With r2SCAN+SOC, we obtain for the (010) surface of MgPd2 [Pnma] (8.2 Å film) (remark: doubtful: it includes the strain energy of another functional's geometry) a surface energy of 1.4 J/m².